ωB97M-V//ωB97X-D3(BJ) gives the gas-phase oxidative addition Pt(CH2CHCH2)2 + H2O → PtH(CH2CHCH2)2(OH) (remark: this method missed its lab check on transition metals' reaction enthalpies; the path may end in a higher isomer of the product) a reaction enthalpy at 298 K of 122.9 kJ/mol, a Gibbs energy of reaction at 100 °C and 1 bar of 179.9 kJ/mol, a Gibbs energy of reaction at 200 °C and 1 bar of 195.1 kJ/mol, a Gibbs energy of reaction at 300 °C and 1 bar of 210.2 kJ/mol and a Gibbs energy of reaction at 400 °C and 1 bar of 225.1 kJ/mol.
PW6B95-D3(BJ)//ωB97X-D3(BJ) predicts that BBr3 + BCl3 → BBr2Cl + BBrCl2 (gas-phase ligand exchange) (remark: not checked against measurements) has a reaction enthalpy at 298 K of 0.6 kJ/mol.
r2SCAN-D4//ωB97X-D3(BJ) gives Sn(C2H5)(CH3)3 + Zn(C2H5)2 → Sn(C2H5)2(CH3)2 + Zn(C2H5)(CH3) (gas-phase ligand exchange) (remark: not checked against measurements) a reaction enthalpy at 298 K of -7.8 kJ/mol.
CCSD(T)//ωB97X-D3(BJ) gives the gas-phase protolysis IrClF5 + HCl → IrCl2F4 + HF (remark: the same calculation in ωB97M-V missed its lab check on transition metals' reaction enthalpies; strong spin-orbit coupling is left out) a reaction enthalpy at 298 K of -41.0 kJ/mol.
r2SCAN-D4//ωB97X-D3(BJ) predicts that the gas-phase abstraction Rh(EtCp)(chd) + F → Rh(cyclo[CH2CHCHCHCHCH])(EtCp) + HF (chd: 1,3-cyclohexadiene) (remark: the same calculation in ωB97M-V missed its lab check on transition metals' reaction enthalpies) has a reaction enthalpy at 298 K of -223.2 kJ/mol.
CCSD(T)//ωB97X-D3(BJ) predicts that the addition MoO2Br2(g) + HBr(g) → MoO(OH)Br3(g) (remark: not checked against measurements) has a reaction enthalpy at 298 K of 17.9 kJ/mol.
PW6B95-D3(BJ)//ωB97X-D3(BJ) gives the gas-phase abstraction Sc(Me-amd)Cp2 + CH3 → Sc(CH3NC(CH2)NCH3)Cp2 + CH4 (Me-amd: N,N'-dimethylacetamidinate) (remark: the same calculation in ωB97M-V missed its lab check on transition metals' reaction enthalpies) a reaction enthalpy at 298 K of -42.3 kJ/mol.
ωB97M-V//ωB97X-D3(BJ) gives the gas-phase abstraction Pt(MeCp)(CH3)3 + O → Pt(MeCp)(CH2)(CH3)2 + OH (remark: this method missed its lab check on transition metals' reaction enthalpies) a reaction enthalpy at 298 K of -12.4 kJ/mol, a Gibbs energy of reaction at 100 °C and 1 bar of -22.9 kJ/mol, a Gibbs energy of reaction at 200 °C and 1 bar of -26.3 kJ/mol, a Gibbs energy of reaction at 300 °C and 1 bar of -29.8 kJ/mol and a Gibbs energy of reaction at 400 °C and 1 bar of -33.4 kJ/mol.